Calculated properties

formula; system; functional; remark; relative energy ΔE referenced to AbbA BaC stacking [meV per unit cell]
bilayer of HfSSe (S-Hf-Se from the bottom) on GaSe midway between AbbA BaC and AbbA CbA stacking; site order bottom to top, uppercase = anion, coherently strained layers; HSE06-D3(BJ) on r2SCAN+rVV10 geometries; "not checked against measurements; sensitive to the layer spacing, which this method didn't relax"; 13.03